At the HSE level, Zr8TaW [P-1] (remark: doubtful: the cell and its end members may not have kept one structure) shows a ΔH_mix relative to Zr₄W (I4/m) and Zr₄Ta (I4/m) of -8.756 meV/atom.